## Ba3SrMn2O6 [#5], using the Ba3SrCu2O6 cell parameters
r²SCAN results
magnetic moment: 0.60 Bohr magnetons per atom

## ordered Mg0.25Zn0.75O [#6], under uniaxial strain of -1.5% in the [001] direction
PET-OMat-S (machine-learned potential) results
total energy per atom referenced to zero strain: 1.040 meV/atom
uniaxial tensile stress (negative in compression): -1.779 GPa

## Cd3Sn2Se2Te3 [C2/m], +1.5% biaxial strain in the (001) plane, other dimensions held
HSE06 results
DOS near EF (about ±0.2 eV): 0.029 states/eV per atom
total energy per atom referenced to zero strain: 3.262 meV/atom
⟨σ∥⟩ (tension positive): 1.202 GPa

## Ba2IrO4 [#139]
r2SCAN+SOC results
atomic volume: 15.4 Å^3/atom

## Cs2PdF3Br [#38], (001) biaxial strain, ε∥ = -2.25%, ε⊥ = 0
r²SCAN results
total energy per atom referenced to zero strain: 5.766 meV/atom
⟨σ∥⟩ (tension positive): -1.384 GPa

## Sr2MgRhO6 [#148]
SevenNet-l3i5 (machine-learned potential) results
lowest zone-center optical phonon frequency (negative if imaginary): 27.92 cm^-1

## RbZn2Br5 [#5]
HSE06 results
formation energy from the elements: -1.33 eV atom⁻¹

## Hf2TlC MAX phase
HSE06 results
calculated band-gap energy: 0.00 eV

## BaPdBi2 [#63], using the BaPdSb2 cell parameters
r²SCAN results
DOS near EF (about ±0.2 eV): 0.280 states/eV per atom

## Ag2YGaGeO6 [C2], at 1.5 GPa
HSE06 results
calculated Eg (direct): 2.920 eV
harmonic mean of the directional hole effective masses: 1.529 m0

## SrMgSi [#62]
PBEsol results
atomic volume: 24.7 Å^3/atom

## AlIn2N2P [#156], +3.38% shear deformation between [11-20] and [1-100]
r²SCAN results
mean NN distance: 2.094 angstrom
minimum distance from Al to its nearest neighbors: 1.860 angstrom
longest Al bond length in the first coordination shell: 2.167 angstrom

## V10Si6C [#162]
PET-MAD-S 1.6 (machine-learned potential) results
Voigt–Reuss–Hill shear modulus: 140.7 GPa
Hill-averaged Young's modulus: 338.1 GPa
elastic stiffness coefficient c11: 399.3 GPa
elastic stiffness coefficient c12: 119.4 GPa
elastic stiffness coefficient c13: 78.22 GPa
elastic stiffness coefficient c33: 356.6 GPa

## In8Sb2AsP3 [Pm]
PBEsol results
atomic volume: 23.8 Å^3/atom

## NaMnBi [#129]
PET-OMat-S (machine-learned potential) results
formation energy from the elements: 0.13 eV atom⁻¹

## Sc4AsSe4 [#12]
HSEsol results
DOS near EF (about ±0.2 eV): 0.211 states/eV per atom

## Hf4ZrSSe9 [P3m1]
r2SCAN+D3(BJ)-ATM results
average electron effective mass: 0.68 m0

## FeNiAl2 [#123]
EAM (force field) results
incompressibility: 89 GPa

## Mo3Cu [#223]
PBEsol results
calculated band-gap energy: 0.00 eV

## HfTi2N3 [#12], (010) biaxial strain, ε = -0.5%
LDA results
atomic volume: 9.8 Å^3/atom

## C6H3Cl3 [C2/c]
evGW@r2SCAN results
calculated Eg (direct): 7.026 eV

## MgIn2HfO6 [#148], under uniaxial strain of -1.5% in the [1-100] direction, other dimensions fixed
optB88-vdW results
calculated Eg (direct): 2.816 eV

## C14H8S6 [#14], pressurized to 4 GPa
mBEEF results
average electron effective mass: 1.62 m0

## InSbP2O8 [#12]
HSE06 results
atomic volume: 15.4 Å^3/atom